At the r2SCAN+rVV10 level, Al(001) in contact with rock salt-structured MgO(001) (remark: this method failed a lab check: a work of adhesion's change between two substrates) shows an ideal work of separation of 0.520 J/m^2, a metal–substrate work of adhesion Wa (not exceeding 2σ_metal) of 0.522 J/m^2 and a Young's contact angle of 124 deg.
At the r2SCAN+rVV10 level, a cubic TiRu(100)/tetragonal Cu₂ZnGeTe₄(001) stack (remark: this method failed a lab check: work of separation) shows an ideal work of separation of 2.97 J/m^2.
At the r2SCAN+rVV10 level, a cubic CdF₂(110)/monoclinic Ba₂TiO₄(10-1) stack shows an ideal work of separation of 1.25 J/m^2, a shortest distance across the interface of 2.08 Å and an interface dipole potential step ΔV of -0.393 eV.
At the r2SCAN+rVV10 level, a tetragonal InGaSb₂(100) [zincblende (110)]/rhombohedral RbLaS₂(10-14) stack shows an ideal work of separation of 0.422 J/m^2, a shortest distance across the interface of 2.64 Å and an interface dipole potential step ΔV of 1.30 eV.
At the r2SCAN+rVV10 level, a cubic Cu(110)/rhombohedral CsGeI₃(11-20) stack (remark: this method failed a lab check: work of separation) shows an ideal work of separation of 0.967 J/m^2.
According to r2SCAN+rVV10, Pb(111) in contact with rock salt-structured ZrC(001) has an ideal work of separation of 1.21 J/m^2, a metal–substrate work of adhesion Wa (not exceeding 2σ_metal) of 0.931 J/m^2, a Young's contact angle of 0 deg and an interfacial spacing d of 2.61 Å.
At the r2SCAN+rVV10 level, a cubic LaMg₃(100)/tetragonal CaGeN₂(001) stack (remark: this method failed a lab check: work of separation) shows an ideal work of separation of 2.61 J/m^2.
According to r2SCAN+rVV10, a cubic Fe(110)/cubic TmAu(110) stack has an ideal work of separation of 3.21 J/m^2, a shortest distance across the interface of 2.56 Å and a contact potential difference (CPD) of 1.37 eV.